{"compound": "A15 Mo3Sn", "system": "point defect Pt_{Mo}, sublattice concentration 1/24", "method": "vdW-DF2", "substitution energy E_sub [eV]": 0.5}
{"compound": "Ti2ZnN", "space_group": "P63/mmc", "system": "B substituting for N, 1 in 8", "method": "SG4", "remark": "doubtful: it includes the strain energy of another functional's geometry", "substitution energy E_sub [eV]": 3.3}
{"compound": "monoclinic In3Al3P5Sb", "space_group": "#6", "system": "point defect Pb_{In} (next to 4 P), sublattice concentration 1/6", "method": "PET-OMat-S (machine-learned potential)", "substitution energy E_sub [eV]": 1.3}
{"compound": "monoclinic Sc4IrBi2", "space_group": "#15", "system": "point defect Pt_{Ir}, sublattice concentration 1/4", "method": "BEEF-vdW", "remark": "doubtful: it includes the strain energy of another functional's geometry", "substitution energy E_sub [eV]": -0.3}